First-principles data

Task: estimate the HSE06 result for the (H_i + O_P) complex in GaP (charge +1, spin 1/2, about Cs symmetry, nucleus: O with 1 H at 0.99 Å and 2 Ga at 2.03 to 2.04 Å, part of the defect, 3.17 Å from the atom with the most spin) (remark: this charge is never the stable one).
Answer: l = 1 component of the spin population in the atom's PAW sphere 0.050 electrons

Q: What does HSE06 give for the Ru_Al defect in alpha-Al2O3 (R-3c) (charge +2, spin 3/2, about C3 symmetry, nucleus: Al with 6 O at 1.80 to 2.08 Å, 2.74 Å from the atom with the most spin) (remark: the isotropic part lacks core polarization)?
A: The ²⁷Al principal hyperfine constant A_ii (smallest in magnitude) is -0.31 MHz, the ²⁷Al principal hyperfine constant A_ii (middle in magnitude) is -0.31 MHz and the largest-magnitude principal value of the ²⁷Al hyperfine tensor is 2.17 MHz.